Computed values

Crystal	Case	Functional	Remark	Shortest bond length N-Si [Å]	Longest bond length N-Si [Å]	Bond length N-Hf (to the adsorbate) [Å]
a-Si3N4 surface at coverages of 4.3 nm⁻² for NH2 and 4.3 nm⁻² for NH	surface N atom (bonded to 3 Si, and to Hf of the adsorbate; 1.5 Å below the adsorbate-free surface's top heavy atom) beside intact adsorbed HfBr4, areal coverage of 0.86 per square nanometer	r2SCAN+rVV10	one small patch, and a learned potential made the glass; the surface is metastable, as it has a lower form; at best metastable, as a reacted form is lower	1.80	1.86	2.32